Calculated properties

formula & symmetry & system & theory & remark & result \\
\hline
low quartz (silicon(IV) oxide) & - & +3% strain along [1-100], no Poisson relaxation & GGA-PBE & - & strain energy 3.205 meV per atom; uniaxial normal stress (compression negative) 2.667 GPa \\
CdHgSe2 & P3m1 & -0.5% biaxial strain in the (0001) plane & Stillinger-Weber (force field) & - & strain energy 0.452 meV per atom; average in-plane stress (tensile positive) -0.514 GPa \\
Al1 Ga1 P2 & P-4m2 & under uniaxial strain of -1.5% in the [100] direction & GFN1-xTB (tight binding) & - & strain energy 1.607 meV per atom; uniaxial normal stress (compression negative) -1.593 GPa \\
Se5 Ta1 V1 & Pm & +1% biaxial strain parallel to (001) & PET-OMat-S+D3(BJ) (machine-learned potential) & - & strain energy 0.519 meV per atom; average in-plane stress (tensile positive) 0.318 GPa \\
InGaSSe & - & sheet, +1.2% uniaxial strain in its plane, at right angles to a shortest lattice vector & MACE-MPA-0 (machine-learned potential) & - & strain energy 0.756 meV per atom; σ2D (uniaxial, tensile positive) 0.611 N/m \\
Ca1 S2 Se2 Sn3 & P4/mmm & +2% biaxial strain parallel to (001) & r²SCAN & - & strain energy 8.649 meV per atom; average in-plane stress (tensile positive) 2.550 GPa \\
Ba2 O9 Sr1 Ti3 & Cmmm & +1.5% biaxial strain parallel to (001) & rigid-ion Morse (force field) & - & strain energy 3.718 meV per atom; average in-plane stress (tensile positive) 3.093 GPa \\
Mg4 O8 Ti1 Zr1 & C2/m & under uniaxial strain of +3% in the [001] direction & MACE-MPA-0+D3(BJ) (machine-learned potential) & - & strain energy 7.252 meV per atom; uniaxial normal stress (compression negative) 6.704 GPa \\
Ga5AlN6 & P3m1 & -2.4% biaxial strain in the (10-10) plane & r²SCAN & - & strain energy 17.02 meV per atom; average in-plane stress (tensile positive) -10.35 GPa \\
Al3 Ga1 O8 Zn2 & Cm & -4.5% biaxial strain parallel to (010) & MACE-MPA-0 (machine-learned potential) & - & strain energy 34.98 meV per atom; average in-plane stress (tensile positive) -11.82 GPa \\
nickel monoaluminide & C2/m & +2% biaxial strain parallel to (010) & r²SCAN & - & strain energy 8.193 meV per atom; average in-plane stress (tensile positive) 5.370 GPa \\
wurtzite magnesium monoxide & P6_3mc & +1.5% biaxial strain parallel to (0001) & rigid-ion Morse (force field) & - & strain energy 0.647 meV per atom; average in-plane stress (tensile positive) -0.237 GPa \\
CuAu-type InGaP2 & - & +3% (001) biaxial strain, out-of-plane dimension fixed & PET-OMat-S (machine-learned potential) & - & strain energy 18.21 meV per atom; average in-plane stress (tensile positive) 3.856 GPa \\
PX-phase lead(II) titanate & - & +1% biaxial strain parallel to (001) & CHGNet 0.3.0 (machine-learned potential) & - & strain energy 0.513 meV per atom; average in-plane stress (tensile positive) 0.550 GPa \\
B1 Lu1 Ru1 & P-62m & +2% biaxial strain parallel to (0001) & PET-OMAD-S (machine-learned potential) & - & strain energy 8.938 meV per atom; average in-plane stress (tensile positive) 5.381 GPa \\
3C-carborundum & - & under uniaxial strain of +1.5% in the [110] direction & r²SCAN & - & strain energy 3.020 meV per atom; uniaxial normal stress (compression negative) 7.012 GPa \\
Si5 Sn1 & P3m1 & -0.5% biaxial strain parallel to (0001) & GGA-PBE & - & strain energy 0.619 meV per atom; average in-plane stress (tensile positive) -0.880 GPa \\
As3 Ga2 In1 & P3m1 & +0.8% biaxial strain parallel to (10-10) & GGA-PBEsol & - & strain energy 1.058 meV per atom; average in-plane stress (tensile positive) 0.967 GPa \\
Zn5S3SeTe & Imm2 & -1.5% biaxial strain in the (001) plane, other dimensions held & WC & - & strain energy 5.072 meV per atom; average in-plane stress (tensile positive) -2.672 GPa \\
α-NaAlO2 & R-3m & +0.5% uniaxial strain along [1-100] & PBE+D3 & - & strain energy 0.221 meV per atom; uniaxial normal stress (compression negative) 1.496 GPa \\
Rb4PtPdF12 & R-3m & -2.4% biaxial strain in the (0001) plane, other dimensions held & rev-vdW-DF2 & - & strain energy 3.665 meV per atom; average in-plane stress (tensile positive) -1.478 GPa \\
Cd2 O8 S1 Se1 & Pm & +2% (001) biaxial strain, out-of-plane dimension fixed & GGA-PBE & - & strain energy 3.470 meV per atom; average in-plane stress (tensile positive) 2.359 GPa \\
gallium mononitride & - & +1.5% biaxial strain parallel to (11-20) & PET-MAD-S 1.6 (machine-learned potential) & - & strain energy 6.201 meV per atom; average in-plane stress (tensile positive) 5.727 GPa \\
Ag3Cu5O4 & Cm & +3% biaxial strain in the (001) plane & CHGNet 0.3.0+D3(BJ) (machine-learned potential) & - & strain energy 1.955 meV per atom; average in-plane stress (tensile positive) 0.709 GPa \\
Zr3Nb3C2N4 & P4mm & +3% biaxial strain in the (001) plane, other dimensions held & GGA-PBE & doubtful & strain energy 41.03 meV per atom \\
Mg2 O3 Zn1 & P-3m1 & -1.6% biaxial strain parallel to (0001) & rigid-ion Morse (force field) & - & strain energy 5.637 meV per atom; average in-plane stress (tensile positive) -6.191 GPa \\
SnO2 & P63mc & +3% biaxial strain in the (0001) plane & LDA & - & strain energy 23.80 meV per atom; average in-plane stress (tensile positive) 9.911 GPa \\
boron nitride & P6_3/mmc & +1% biaxial strain parallel to (0001) & vdW-DF-cx & - & strain energy 5.676 meV per atom; average in-plane stress (tensile positive) 10.39 GPa \\
As1 Bi1 Ga1 In1 & Pmm2 & +2.4% (100) biaxial strain, out-of-plane dimension fixed & PET-MAD-S 1.6 (machine-learned potential) & - & strain energy 11.17 meV per atom; average in-plane stress (tensile positive) 2.355 GPa \\
O4 P1 V1 & Cmmm & -2.4% biaxial strain parallel to (001) & PET-OMat-S (machine-learned potential) & - & strain energy 13.78 meV per atom; average in-plane stress (tensile positive) -10.30 GPa \\
Ba1 O12 Sb4 Sr1 & P2/m & -1.5% biaxial strain parallel to (001) & MACE-MPA-0 (machine-learned potential) & - & strain energy 6.063 meV per atom; average in-plane stress (tensile positive) -4.130 GPa \\
Fe1 Ni2 Pd1 & Pmm2 & strained +0.75% in shear between [010] and [100] & EAM (force field) & - & strain energy 0.181 meV per atom; τ_shear 0.632 GPa \\